Calculated properties

a free-standing (10-10) film of 6 cation layers cut from wurtzite (P63mc) GaN, 2×1 cell, bare, doped with 1 Y for Ga per 33 Å² cell, dopants in the outermost cation layer | PBEsol on r2SCAN+rVV10 geometries (remark: the same calculation in r2SCAN+rVV10 missed its lab check) | yttrium segregation energy with respect to the slab center (negative values favor segregation) -1.057 eV per Y
a free-standing (001) film of 6 cation layers cut from monoclinic (P21/c) ZrO2, 2×1 cell, bare, doped with 2 Y for Zr and 1 O vacancy per 54 Å² cell, dopants in the outermost cation layer | PBEsol on r2SCAN+rVV10 geometries (remark: the same calculation in r2SCAN+rVV10 missed its lab check; the doped film is only metastable with the dopants in the middle) | yttrium segregation energy with respect to the slab center (negative values favor segregation) -0.496 eV per Y
free-standing GeO2(110) thin film (rutile, P42/mnm, 6 cation layers), 2×1 cell, bare, 2 Y and 1 V_O per 36 Å² cell with Y substituted for Ge, dopants in the outermost cation layer | PBEsol on r2SCAN+rVV10 geometries (remark: the same calculation in r2SCAN+rVV10 missed its lab check) | yttrium segregation energy with respect to the slab center (negative values favor segregation) -1.157 eV per Y
free-standing (100) slab of polar orthorhombic (Pca21) Hf0.5Zr0.5O2 with 6 cation layers, polar axis c, Hf and Zr in alternate planes, 1×2 cell, bare, doped with 1 Y for Hf and 1 interstitial H per 51 Å² cell, dopants in the outermost cation layer at the face with the lower vacuum level before doping | one-shot HSE06 on r2SCAN+rVV10 orbitals and geometries (remark: the same calculation in r2SCAN+rVV10 missed its lab check; the doped film is only metastable; the doped film is only metastable with the dopants in the middle) | yttrium segregation energy with respect to the slab center (negative values favor segregation) -1.650 eV per Y
free-standing TiO2(110) thin film (rutile, P42/mnm, 6 cation layers), 2×1 cell, bare, 2 Y and 1 V_O per 38 Å² cell with Y substituted for Ti, dopants in the outermost cation layer | one-shot HSE06 on r2SCAN+rVV10 orbitals and geometries (remark: the same calculation in r2SCAN+rVV10 missed its lab check; includes a lasting rearrangement of the host) | yttrium segregation energy with respect to the slab center (negative values favor segregation) -0.396 eV per Y